Formula	Symmetry	Case	Theory	Remark	Result
Cd4S7Zn3	No. 44	As replacing S (site 4 of 7), 1 in 14	r2SCAN+D3(BJ)+SOC	doubtful: it includes the strain energy of another functional's geometry	substitution energy E_sub 2.7 eV
ZnInGa	-	(001) film, about 12 Å thick (on the ordered crystal's own axes), with Pb for the outermost Ga	DFT (r2SCAN)	-	calculated electronic band gap 0.0 eV
TiV	P4/nmm	(001) surface, 6.4 Å film	DFT (LDA)	-	DOS within ~0.2 eV of E_F 1.203 states/eV per atom
C4Mo3W	No. 31	-	hybrid DFT (HSE06)	-	DOS within ~0.4 eV of E_F 0.148 states/eV per atom
3R-CCuNS	-	In replacing Cu, 1 in 8	DFT (r2SCAN)	doubtful: the cell isn't fully relaxed	substitution energy E_sub 0.8 eV
InLa2NSr	No. 123	neutral La on the Sr site, 30-atom cell	DFT (r2SCAN)	-	DOS within ~0.4 eV of E_F 0.477 states/eV per atom
IrPTe (0 0 1)	No. 61	18.3 Å film	hybrid DFT (HSE06)	-	electron affinity χ 4.1 eV
HfNZr2 (0 1 0)	No. 71	6.6 Å film	DFT-PBEsol	-	DOS within ~0.2 eV of E_F 0.768 states/eV per atom
CaF8Zn3	No. 8	neutral native F interstitial, 36-atom cell	DFT (r2SCAN)	doubtful	total magnetization of the cell 1 μ_B
CoMoNi2Si5 (0 1 0)	No. 44	3.8 Å film	DFT-PBEsol	-	surface energy per unit area 1.8 J/m2
RbCaBrI2	P21/m	-	DFT-PBEsol	-	m_h* (harmonic average over directions) 1.736 mₑ; G_H 5.44 GPa; Young's modulus (Voigt–Reuss–Hill average) 14.06 GPa; Poisson's ratio (Voigt–Reuss–Hill average) 0.292; v_L (polycrystal) 2.227 km s⁻¹
GeMo4Si2V	No. 140	-	BLYP	-	DOS within ~0.4 eV of E_F 0.603 states/eV per atom
Ba3Hg2P4	No. 12	-	DFT-PBEsol	-	elastic Debye temperature θ_D 232.0 K
S6Sc5Y	No. 12	-	r2SCAN+SOC	-	DOS within ~0.4 eV of E_F 0.521 states/eV per atom
GeIO6Rb	No. 149	-	DFT-PBEsol	-	volume per atom 16 Å³/atom
In5MgNi6 (1 0 0)	No. 12	19.6 Å film	DFT (LDA)	-	DOS within ~0.2 eV of E_F 0.556 states/eV per atom
Co4Pt5Ni4	I4/m	-	PBEsol+DMFT	-	calculated electronic band gap 0.0 eV
Sr2AuBiO6	C2/m	neutral Au vacancy, 50-atom cell	r2SCAN+D3(BJ)-ATM	-	calculated E_gap (HOMO-LUMO) 0.364 eV
RhNi4Al5	P4/mmm	(110) surface, 8.2 Å film	vdW-DF3-opt2	-	DOS within ~0.2 eV of E_F 0.529 states/eV per atom
Ag8Sb (1 0 0)	No. 139	8.7 Å film	r2SCAN+SOC	-	DOS within ~0.2 eV of E_F 0.270 states/eV per atom
Br2Cl4Cs2Te (1 0 0)	No. 139	11.3 Å film	DFT-PBEsol	-	surface energy per unit area 0.1 J/m2
La2N8Na4ReTc	No. 5	-	DFT-PBEsol	doubtful	m_h* (harmonic average over directions) 2.176 mₑ
GaLiO4Zn2	No. 121	neutral Li on the Zn site, 32-atom cell	DFT (r2SCAN)	-	mean radial displacement of the defect's first coordination shell (positive outward) 0.009 angstrom; maximum host-atom displacement Δr_max 0.042 angstrom
Ni7Pd (11-20)	No. 166	6.3 Å film	optPBE-vdW	-	DOS within ~0.2 eV of E_F 1.706 states/eV per atom; spin polarization near the Fermi level -76.09 %; largest on-site spin moment 0.784 μ_B